First-principles data

DFT-r2SCAN predicts that CaZnSn in Pnma, #62 has an electronic DOS at the Fermi energy of 0.18 per eV per atom.
DFT-r2SCAN gives Ag₂Rh₃O₈ in C2/m, #12 an E_f of -0.6 eV per atom.
DFT-r2SCAN gives CaMg₇Zn₅ in Imm2, #44 (remark: metallic, and in good metals electrons carry most of the heat) a bulk/shear modulus ratio of 1.48, a vl of 5.24 km/s, a transverse acoustic velocity of 3.12 km/s, an average elastic wave velocity vm of 3.45 km/s, a θD of 383 K and a κL,min of 0.89 W m⁻¹ K⁻¹.
r2SCAN+rVV10 gives AgSn₂GeAs₄ in I4̄2m, #121 a main component Vzz of the EFG tensor at Ag of 4.32 ×10²¹ V/m², a (Vxx − Vyy)/Vzz at the Ag site of 0.00, a main component Vzz of the EFG tensor at Sn of -0.84 ×10²¹ V/m², a (Vxx − Vyy)/Vzz at the Sn site of 0.00, a main component Vzz of the EFG tensor at Ge of 1.00 ×10²¹ V/m² and a (Vxx − Vyy)/Vzz at the Ge site of 0.00.
r2SCAN+rVV10 predicts that In₂UCl₄F₂ in C2/m, #12 has an electron mass 19° off the a-axis of 20 m0, an electron effective mass along the b axis of 29 m0 and an effective mass of electrons at an angle of 19° to the normal of the ab plane of 48 m0.
DFT-r2SCAN predicts that VCr₂Ir₃ in Cmmm, #65 has a main component Vzz of the EFG tensor at V of -0.81 ×10²¹ V/m², a (Vxx − Vyy)/Vzz at the V site of 0.97, a magnitude of the V quadrupole coupling constant of 1.02 MHz, a V NQR frequency ν_NQR (highest line) of 0.197 MHz, a main component Vzz of the EFG tensor at Cr of 0.80 ×10²¹ V/m² and a (Vxx − Vyy)/Vzz at the Cr site of 0.63.
DFT-r2SCAN gives rhombohedral alite (Ca₃SiO₅) a band gap pressure coefficient of -1.5 meV/GPa, a calculated band gap volume deformation potential of 0.15 eV, a calculated dE_g^dir/d ln V of 0.15 eV and a bulk modulus of elasticity of 106 GPa.
r2SCAN+rVV10 predicts that SrMgBr4 in P2/m has a number of electrons in occupied 4p states per Br atom of 5.7 and an occupied Br 4p band center relative to the valence band maximum of -1.39 eV.